Simulation summary

formula & symmetry & case & functional & remark & result \\
\hline
bixbyite lanthanum oxide & - & substitutional silicon impurity at the oxygen site (SiO) & G₀W₀@r2SCAN + r2SCAN relaxation energies & r2SCAN misplaces the host's 4f levels; an unsure finite-size correction; the host's gap may be too narrow; the carriers probably lie mostly on the host's atoms; not converged with the cell's size; not checked against measurements & (6+/5+) transition level above the valence band 2.63 eV; (4+/3+) transition level above the valence band 3.42 eV \\
germanium adatom on a free-standing trigonal-prismatic (2H) MoSe$_2$ monolayer & - & - & r2SCAN+rVV10 & the carrier is lower when delocalised; such values missed their lab check & (0/-) acceptor level above the valence band 2.01 eV; (0/-) acceptor level below the conduction band -0.44 eV; defect level ε(0/-1) with respect to the vacuum level -3.57 eV \\
InGaZnO4 & P2/m & Ga on Zn's site next to a vacancy of In, with its cations ordered, on the In site with 6 O neighbours at a mean 2.19 Å, net spin 2 μB at charge +2 and 1 μB at charge +1 & DD-r2SCAN & the same atoms are lower as another defect & (2+/+) double donor level above the valence band 1.28 eV; (2+/+) double donor level below the conduction band 2.81 eV \\
α-alumina & R-3c, rhombohedral & zinc–magnesium defect pair (ZnAl–MgAl), in its lowest form at each charge & r2SCAN & its two charges lie on unlike sites or axes; not checked against measurements & (0/-) acceptor level above the valence band 0.57 eV; pressure coefficient of ε(0/-1) − E$_V$ 3 meV/GPa; pressure coefficient of the depth of the (0/-1) charge transition level below the conduction band edge 47 meV/GPa \\